{"formula": "Ag8Cu8Hg8Ge7MoS32", "sg": "I-4", "xc": "DFT (r2SCAN)", "density [g/cm³]": 5.57, "ΔE vs. competing phases [meV per atom]": 34, "cohesive energy [eV atom⁻¹]": 3.22}
{"formula": "Ta-Sn compound TaSn2", "sg": "P6222, #180", "xc": "DFT (r2SCAN)", "density [g/cm³]": 11.27, "ΔE vs. competing phases [meV per atom]": 169, "cohesive energy [eV atom⁻¹]": 4.69, "D(EF) [per eV per atom]": 0.57}
{"formula": "magnesium zirconium nitride (MgZrN2)", "sg": "I41/amd, #141", "xc": "DFT (r2SCAN)", "density [g/cm³]": 5.22, "ΔE vs. competing phases [meV per atom]": -111, "cohesive energy [eV atom⁻¹]": 5.85}
{"formula": "La-Pd-Ga compound La3Pd4Ga4", "sg": "Immm, #71", "xc": "DFT (r2SCAN)", "density [g/cm³]": 7.86, "ΔE vs. competing phases [meV per atom]": 17, "cohesive energy [eV atom⁻¹]": 4.46, "D(EF) [per eV per atom]": 0.69}
{"formula": "ordered Sc0.5Al0.5N", "sg": "Pmc21, #26", "xc": "DFT (r2SCAN)", "density [g/cm³]": 3.42, "ΔE vs. competing phases [meV per atom]": 197, "cohesive energy [eV atom⁻¹]": 6.01}
{"formula": "Mn-Fe-Al compound MnFeAl12", "sg": "Amm2, #38", "xc": "DFT (r2SCAN)", "density [g/cm³]": 3.47, "ΔE vs. competing phases [meV per atom]": 8, "cohesive energy [eV atom⁻¹]": 3.77, "D(EF) [per eV per atom]": 0.24}
{"formula": "Hf-Ta-V compound HfTaV4", "sg": "P4/mmm, #123", "xc": "DFT (r2SCAN)", "density [g/cm³]": 9.61, "ΔE vs. competing phases [meV per atom]": 61, "cohesive energy [eV atom⁻¹]": 5.49, "D(EF) [per eV per atom]": 0.74}
{"formula": "Ba3La8AuF32", "sg": "P1", "xc": "PBE0", "density [g/cm³]": 5.99, "ΔE vs. competing phases [meV per atom]": 54}